At the r2SCAN level, Al5AgCo4(110) surface (P4/mmm) (8.0 Å thick) shows a mean distance to the nearest neighbour of 2.445 Å, a distance between the film's outermost nuclei of 6.182 Å and a shortest distance between two atoms of 2.359 Å.
According to HSE06, Al3Ga3Sb2PAs3(010) surface (Cm) (18.4 Å thick) has a mean distance to the nearest neighbour of 2.450 Å, a distance between the film's outermost nuclei of 17.25 Å and a shortest distance between two atoms of 2.343 Å.
According to r2SCAN, Al5Ni(10-10) surface (P-3m1) (4.9 Å thick) has a mean distance to the nearest neighbour of 2.505 Å, a distance between the film's outermost nuclei of 4.427 Å and a shortest distance between two atoms of 2.344 Å.
At the HSE06 level, the (10-10) surface of CaO (P63/mmc) (10.3 Å film) shows a mean distance to the nearest neighbour of 2.263 Å, a distance between the film's outermost nuclei of 7.893 Å and a shortest distance between two atoms of 2.250 Å.
At the r2SCAN level, the (110) surface of Fe5Co3PtNi (P4mm) (5.8 Å film) shows a mean distance to the nearest neighbour of 2.424 Å, a distance between the film's outermost nuclei of 4.256 Å and a shortest distance between two atoms of 2.325 Å.
According to PBEsol, Ni2SmB2C(100) surface (I4/mmm) (7.2 Å thick) has a mean distance to the nearest neighbour of 1.832 Å, a distance between the film's outermost nuclei of 5.591 Å and a shortest distance between two atoms of 1.453 Å.
According to HSE06, Tl2CaBr4(100) surface (C2/m) (12.2 Å thick) has a mean distance to the nearest neighbour of 2.985 Å, a distance between the film's outermost nuclei of 10.36 Å and a shortest distance between two atoms of 2.871 Å.
According to r2SCAN, the (10-11) surface of Co2PtNi2 (R-3m) (6.7 Å film) has a mean distance to the nearest neighbour of 2.415 Å, a distance between the film's outermost nuclei of 5.715 Å and a shortest distance between two atoms of 2.364 Å.
At the r2SCAN+D3(BJ) level, a sheet of HfTaSe2Te2 (Cm) (3 layers) shows a mean distance to the nearest neighbour of 2.681 Å, a height between the outermost atoms of 16.50 Å and a mean spacing of the layers of 6.547 Å.
At the r2SCAN level, Au2Pd(11-20) surface (R-3m) (8.5 Å thick) shows a mean distance to the nearest neighbour of 2.746 Å, a distance between the film's outermost nuclei of 7.041 Å and a shortest distance between two atoms of 2.678 Å.
At the r2SCAN level, FeCuSb(11-20) surface (R3m) (4.1 Å thick) shows a mean distance to the nearest neighbour of 2.498 Å, a distance between the film's outermost nuclei of 2.949 Å and a shortest distance between two atoms of 2.412 Å.
According to r2SCAN, CdPb2S3(100) surface (Imm2) (6.3 Å thick) has a mean distance to the nearest neighbour of 2.714 Å, a distance between the film's outermost nuclei of 4.041 Å and a shortest distance between two atoms of 2.571 Å.
At the r2SCAN level, Cu2Pd5Hf(100) surface (I4/mmm) (8.0 Å thick) shows a mean distance to the nearest neighbour of 2.599 Å, a distance between the film's outermost nuclei of 6.035 Å and a shortest distance between two atoms of 2.527 Å.
According to r2SCAN, Al3Ir(001) surface (Cmcm) (8.4 Å thick) has a mean distance to the nearest neighbour of 2.533 Å, a distance between the film's outermost nuclei of 7.803 Å and a shortest distance between two atoms of 2.522 Å.
At the r2SCAN+rVV10 level, a 2D slab of TlMoOI4 (C2) (2 layers thick) (remark: not the ground state) shows a mean distance to the nearest neighbour of 2.557 Å, a height between the outermost atoms of 10.75 Å and a mean spacing of the layers of 6.847 Å.
According to PBEsol, Ga5Mn2Ti(100) surface (I4/mmm) (7.6 Å thick) has a mean distance to the nearest neighbour of 2.567 Å, a distance between the film's outermost nuclei of 6.064 Å and a shortest distance between two atoms of 2.479 Å.